First-principles data

At the r2SCAN meta-GGA level, Li4Cd2Sn (space group R-3m) shows a dip position in the reflection spectrum of 510 nm and a reflectance at the local minimum of the reflection spectrum of 34 %.
At the r2SCAN meta-GGA level, WNi4Pt (space group F-43m) shows a dip position in the reflection spectrum of 720 nm and a reflectance at the local minimum of the reflection spectrum of 66 %.
According to r2SCAN meta-GGA, SrSc<sub>4</sub>Pt<sub>5</sub> (space group P4/mmm) has a dip position in the reflection spectrum of 400 nm and a reflectance at the local minimum of the reflection spectrum of 21 %.
At the r2SCAN meta-GGA level, Y2Zn3Ga5 (space group Ibam) shows a dip position in the reflection spectrum of 420 nm and a reflectance at the local minimum of the reflection spectrum of 58 %.
According to r2SCAN meta-GGA, EuAg<sub>2</sub>Al<sub>3</sub> (space group P6/mmm) has a dip position in the reflection spectrum of 450 nm and a reflectance at the local minimum of the reflection spectrum of 53 %.
At the r2SCAN meta-GGA level, La2Ru3Si (space group R-3m) shows a dip position in the reflection spectrum of 440 nm and a reflectance at the local minimum of the reflection spectrum of 50 %.
According to r2SCAN meta-GGA, PdZn<sub>2</sub>Al<sub>6</sub> (space group Immm) has a dip position in the reflection spectrum of 720 nm and a reflectance at the local minimum of the reflection spectrum of 39 %.
According to r²SCAN+rVV10, AlSnSe<sub>2</sub> (space group I4/mcm) has a dip position in the reflection spectrum of 560 nm and a reflectance at the local minimum of the reflection spectrum of 25 %.